GGA-PBEsol gives β-tellurium(VI) oxide ((0001) biaxial strain, ε = -4.5%) (remark: doubtful) a computed smallest direct gap of 1.298 eV.